Task: estimate the HSE06-D3(BJ)//r2SCAN+rVV10 with a ωB97M-V cluster correction result for the reaction O-Zr(C5H5)(NMe2)2* + H2 → O-ZrH(C5H5)(NMe2)* + HNMe2 (co-reactant's ligand exchange; following O-H* + ZrCp(NMe2)3 → O-Zr(C5H5)(NMe2)2* + HNMe2; the grafted Zr is bonded to one O of the surface) on (101)-oriented alpha-cristobalite SiO2 with a silanol number of 4.9 OH/nm2 (all single silanols) (A_cell = 1.63 nm²) (remark: not checked against measurements; includes a rearrangement after desorption; other bonds change too).
Answer: ΔE_des (gaseous product) -0.37 eV

Task: estimate the r2SCAN+rVV10 result for the etch step *Al + *OH + HCl(g) → *Al-Cl + H2O(g) (HCl turning OH into H2O) on Al2O3(1-102) (α phase) with a hydroxylated surface of 4.1 terminal and 4.1 bridging OH per square nanometre (A_cell = 1.22 nm²) (remark: not checked against measurements; a better way to the gas may need less).
Answer: E_des of the gaseous product 1.68 eV